We ran r²SCAN-D4//ωB97X-D3(BJ) on gaseous pyrimidine (remark: not checked against measurements) and found that its adiabatic ionization energy (the cation is rearranged) is 9.11 eV.
When gaseous GaHMeCl (name: chlorohydrido(methyl)gallium) is calculated with r²SCAN-D4//ωB97X-D3(BJ) (remark: not checked against measurements), the adiabatic ionization energy is 9.59 eV, the adiabatic electron affinity is 0.66 eV and the anion vertical detachment energy is 1.64 eV.
We ran PBE0-D3(BJ)//ωB97X-D3(BJ) on gaseous S2 (name: disulfur) and found that its adiabatic ionization energy is 9.55 eV.
We ran r²SCAN-D4//ωB97X-D3(BJ) on gaseous AlCl3(AsH3) (name: (arsine)trichloroaluminium) (remark: not checked against measurements; DFT may falsely share the charge between the ion's pieces) and found that its adiabatic ionization energy (the cation is in loosely held pieces) is 9.65 eV.
When gaseous Rh(NMe2) (name: (dimethylamido)rhodium) is calculated with B2GP-PLYP-D3(BJ)//ωB97X-D3(BJ) (remark: not checked against measurements; a ground state's spin is unsure), the adiabatic ionization energy is 6.77 eV.
When gaseous ZrF (name: zirconium monofluoride) is calculated with ωB97M-V//ωB97X-D3(BJ) (remark: not checked against measurements; a ground state's spin is unsure), the adiabatic ionization energy is 6.77 eV, the vertical electron affinity is 0.71 eV and the adiabatic electron affinity is 0.78 eV.
When gaseous CF (name: carbon monofluoride) is calculated with B2GP-PLYP-D3(BJ)//ωB97X-D3(BJ), the adiabatic ionization energy is 9.23 eV and the adiabatic electron affinity is 0.45 eV.
We ran B2GP-PLYP-D3(BJ)//ωB97X-D3(BJ) on gaseous SnF4(CO) (name: carbonyltetrafluorotin) (remark: not checked against measurements; DFT may falsely share the charge between the ion's pieces) and found that its adiabatic ionization energy (the cation is in loosely held pieces) is 12.33 eV.
When gaseous GaClBr2 (name: dibromochlorogallium) is calculated with CCSD(T)//ωB97X-D3(BJ) (remark: not checked against measurements), the adiabatic ionization energy is 10.61 eV, the vertical electron affinity is 0.63 eV, the adiabatic electron affinity is 1.94 eV and the anion vertical detachment energy is 3.16 eV.
We ran ωB97M-V//ωB97X-D3(BJ) on gaseous Ge(SiMe3)Cl3 (name: trichloro(trimethylsilyl)germane) (remark: not checked against measurements) and found that its adiabatic ionization energy is 9.11 eV, its adiabatic electron affinity is 1.20 eV and its anion vertical detachment energy is 3.07 eV.
When gaseous CuCl (name: copper monochloride) is calculated with r²SCAN-D4//ωB97X-D3(BJ) (remark: not checked against measurements), the adiabatic ionization energy is 9.83 eV, the vertical electron affinity is 1.55 eV, the adiabatic electron affinity is 1.56 eV and the anion vertical detachment energy is 1.73 eV.
When gaseous GaF3(NCMe) (name: (acetonitrile)trifluorogallium) is calculated with ωB97M-V//ωB97X-D3(BJ) (remark: not checked against measurements), the adiabatic ionization energy is 11.75 eV, the adiabatic electron affinity is 1.10 eV and the anion vertical detachment energy is 2.93 eV.
When gaseous C2F5CH2OH (name: 2,2,3,3,3-pentafluoro-1-propanol) is calculated with r²SCAN-D4//ωB97X-D3(BJ), the adiabatic ionization energy is 10.43 eV.
We ran ωB97M-V//ωB97X-D3(BJ) on gaseous SiHSiH (remark: not checked against measurements) and found that its adiabatic ionization energy is 8.03 eV.
We ran r²SCAN-D4//ωB97X-D3(BJ) on gaseous pyrrole and found that its adiabatic ionization energy is 7.98 eV.
We ran ωB97M-V//ωB97X-D3(BJ) on gaseous Ir(CO)(NCMe) (name: (acetonitrile)(carbonyl)iridium) (remark: not checked against measurements) and found that its adiabatic ionization energy is 7.09 eV.